Simulation summary

| Crystal | System | Functional | Remark | Isotropic hyperfine constant a_iso of ¹³⁹La [MHz] | Anisotropic ¹³⁹La hyperfine coupling constant b (A∥ = a + 2b) [MHz] |
|---|---|---|---|---|---|
| A-type lanthanum oxide | Mn substitutional on La, charge +1, spin 3/2, about Cs symmetry, nucleus: La with 7 O at 2.35 to 2.71 Å, 4.02 Å from the atom with the most spin, mean of 2 alike | DD-PBE0 on HSE06 geometries | hardly checked against measurements for such a metal; this charge is never the stable one; the isotropic part lacks core polarization | 6.91 | 0.82 |